Simulation summary

Crystal; Symmetry; Functional; Remark; Magnetic moment [Bohr magnetons per atom]
ordered Rb0.5Na0.5MgH3; #123; r2SCANh; -; 0.0
ordered Cd0.5Zn0.5Se0.5S0.5; #156; r2SCAN+rVV10; -; 0.0
CoAuO2; #166; r2SCAN; -; 0.0
BaSbO2I; #63; r2SCAN+rVV10; -; 0.0
Ti2Os; #139; PBE; -; 0.0
BaSbO2Br; P4/nmm; r2SCAN+rVV10; -; 0.0
Pr5Pt3; P63/mcm; r2SCAN; 4f moments left out; 0.0
KSrTaO4; #107; r2SCAN; -; 0.0
layered LiRhO2; -; r2SCAN; -; 0.0
Ce3Ru2B2N3; I4/mmm; r2SCAN+rVV10; -; 0.3
Tb2Ni2Al; #71; r2SCAN; 4f moments left out; 0.0
Ni3RhAs8; P2/m; r2SCAN; -; 0.0
BaIrP; #198; r2SCAN+rVV10; -; 0.0
NaYCdF6; Imm2; r2SCAN; -; 0.0
CoIrGa2; #225; r2SCAN; -; 0.0
Re2AlSi3; #38; r2SCAN; -; 0.0